DFT results

Crystal, Symmetry, System, Functional, Remark, Highest zone-center phonon [cm-1]
HfTi₂, "P6/mmm, no. 191", in the HfZr₂ lattice, r2SCAN meta-GGA, without LO-TO splitting, 145